First-principles data

a Ru3Sb/amorphous Al2O3 gate stack was studied in DFT-r2SCAN (remark: a learned potential made the glass; this method failed a lab check: effective work function on HfO₂), where its Φ_m,eff equals 4.597 eV.
a crystalline Hf/amorphous Al2O3 gate stack was studied in DFT-r2SCAN (remark: a learned potential made the glass; this method failed its lab check), where its Φ_m,eff equals 3.605 eV.